DFT results

CdZnTe2 (P-4m2), -3% biaxial strain in the (001) plane | GGA-PBE | conduction-band effective mass 0.07 m_e
LiCdF₃ (Pm3̄m, cubic) | LDA | conduction-band effective mass 0.28 m_e
AlBiFe2O6 (R3), +1.5% uniaxial strain along [0001] | GGA-PBEsol | conduction-band effective mass 1.68 m_e
CsTlCl3 (Fm-3m), -3% biaxial strain in the (001) plane | r²SCAN | conduction-band effective mass 0.27 m_e
YScIn₄N₆ (Cm, monoclinic) | mBJ | conduction-band effective mass 0.42 m_e
B₁₂PbGe (P4/mmm, tetragonal) | GGA-PBE (remark: doubtful) | conduction-band effective mass 0.29 m_e
ordered Sn₀.₅Ge₀.₅S₂ (P3̄m1, trigonal) | rev-vdW-DF2 | conduction-band effective mass 0.39 m_e
Sn₃GeSi₂N₈ (Pm, monoclinic), at 2 GPa | GGA-PBEsol | conduction-band effective mass 0.26 m_e
ordered SnS₀.₂₅Se₀.₇₅ (Pm, monoclinic), at 2 GPa | rev-vdW-DF2 | conduction-band effective mass 0.18 m_e
GaAl₂BN₄ (Pmm2, orthorhombic) | vdW-DF-C09 | conduction-band effective mass 0.33 m_e
LiPF₆ (R3̄, rhombohedral) | PBE+D4 | conduction-band effective mass 0.87 m_e
ordered GeS₀.₅Se₀.₅ (Cc, monoclinic) | PW91 | conduction-band effective mass 0.25 m_e
SnPbO₃ (Amm2, orthorhombic), (001) biaxial strain, ε = -2.4% | GGA-PBEsol | conduction-band effective mass 0.27 m_e
LaYAl₂O₆ (I4̄2m, tetragonal), (001) biaxial strain, ε = -1.5% | GGA-PBE | conduction-band effective mass 0.65 m_e
CsS₂O₆ (R3̄m, rhombohedral) | GGA-PBE | conduction-band effective mass 0.26 m_e
La₂YAl₃O₉ (P3̄m1, trigonal), uniaxial [112̄0] strain of -0.8% | r²SCAN+D3(BJ)-ATM | conduction-band effective mass 0.52 m_e
AlInGa₂O₆ (P3̄m1, trigonal), (0001) biaxial strain, ε = +1% | PBEsol+D3 | conduction-band effective mass 0.23 m_e
LaScO₃ (P3m1, trigonal) | LDA | conduction-band effective mass 1.01 m_e
In₂Ge₂O₇ (Fd3̄m, cubic), (001) biaxial strain, ε = +2% | revPBE | conduction-band effective mass 0.18 m_e
ScGa₂Al₃N₆ (Cm, monoclinic) | GGA-PBEsol | conduction-band effective mass 0.28 m_e
3R-MoS2 (R3m), +2.4% uniaxial strain along [11-20] | LDA (remark: doubtful) | conduction-band effective mass 0.65 m_e [experiment: MoS2 (P63/mmc): electron mass 0.85 m_e (approximate, electron-doped surface layer, density of order 1e13 cm-2, ARPES)]
LiAg₃H₄F₈ (R3̄m, rhombohedral), at 3 GPa | LDA | conduction-band effective mass 0.58 m_e
W₃MoSe₇Te (Cm, monoclinic), [001]–[010] shear strain: +2.25% | rVV10 (remark: doubtful: the k-points may have missed a band edge, or a crossing of bands) | conduction-band effective mass 0.60 m_e
YAl₄GaN₆ (P3m1, trigonal) | GGA-PBEsol | conduction-band effective mass 0.32 m_e